Calculated properties

[r2SCAN] MgHf2Au3 in P4/mmm, #123, at 7.5 GPa: lowest optical phonon at the zone centre (negative if imaginary) = 59.44 cm⁻¹
[vdW-DF-C09] Pt3Rh in Pm-3m, #221, at 4 GPa: lowest optical phonon at the zone centre (negative if imaginary) = 140.1 cm⁻¹
[PET-OMAD-S (machine-learned potential)] ordered InP0.5As0.5 in I-42d, #122: lowest optical phonon at the zone centre (negative if imaginary) = 57.04 cm⁻¹, mean lattice thermal conductivity at 300 K = 31.59 W/(m K), lattice thermal conductivity across the c axis at 300 K = 31.59 W/(m K), lattice thermal conductivity along the c axis at 300 K = 31.56 W/(m K), mean lattice thermal conductivity at 300 K with a single isotope of each element = 31.67 W/(m K)
[AM05] YPd2Sn in Fm-3m, #225, at 7.5 GPa: lowest optical phonon at the zone centre (negative if imaginary) = 86.48 cm⁻¹
[MACE-MPA-0 (machine-learned potential)] ordered Sn0.5Ge0.5O2 in Pmmm, #47, +4.5% uniaxial strain along [100]: lowest optical phonon at the zone centre (negative if imaginary) = 90.58 cm⁻¹
[PET-OMAD-S (machine-learned potential)] Na2SrPbBr6 in R3, #146: lowest optical phonon at the zone centre (negative if imaginary) = 38.97 cm⁻¹
[r2SCAN] ordered Cs0.5Li0.5I in P4/nmm, #129, +3% uniaxial strain along [001], other dimensions held: lowest optical phonon at the zone centre (negative if imaginary) = 21.57 cm⁻¹, mean electronic relative permittivity = 2.967, long-wavelength refractive index (mean over directions) = 1.723, birefringence (extraordinary less ordinary index) = -0.043
[HSE06] cubic CaSiO3 perovskite in Pm-3m, #221, +4.5% biaxial strain in the (110) plane, other dimensions held: lowest optical phonon at the zone centre (negative if imaginary) = 123.8 cm⁻¹
[HSE06] Na2BiOF5 in I4mm, #107: lowest optical phonon at the zone centre (negative if imaginary) = -95.77 cm⁻¹
[HSE06] LaRh2Zn3 in P6/mmm, #191, -1% uniaxial strain along [1-100]: lowest optical phonon at the zone centre (negative if imaginary) = 89.06 cm⁻¹
[rVV10] W2MoS6 in Cm, #8, +1.2% biaxial strain in the (001) plane: lowest optical phonon at the zone centre (negative if imaginary) = 104.8 cm⁻¹
[r2SCAN+D3(BJ)] NbWSSe3 in P3m1, #156, at 2 GPa: lowest optical phonon at the zone centre (negative if imaginary) = 27.73 cm⁻¹
[r2SCAN+D3(BJ)] BeAg2TiS4 in I-42m, #121: lowest optical phonon at the zone centre (negative if imaginary) = 47.22 cm⁻¹, mean electronic relative permittivity = 7.655, long-wavelength refractive index (mean over directions) = 2.767
[PET-MAD-S 1.6 (machine-learned potential)] SrMgPdGe2 in I-4m2, #119: lowest optical phonon at the zone centre (negative if imaginary) = 77.68 cm⁻¹
[PBEsol+D3] hexagonal CdSe: lowest optical phonon at the zone centre (negative if imaginary) = 29.91 cm⁻¹
[PET-OMat-S (machine-learned potential)] Ga4SnSb2Te in I-42m, #121, at 8 GPa: lowest optical phonon at the zone centre (negative if imaginary) = 22.79 cm⁻¹